Simulation summary

Al$_{2}$TiSrBa$_{2}$O$_{9}$ (P-3m1) was studied in MS2 (remark: doubtful: it includes the strain energy of another functional's geometry), where its energy of mixing from Sr3TiAl2O9 and Ba3TiAl2O9 in the P-3m1 structure equals 5.204 meV/atom.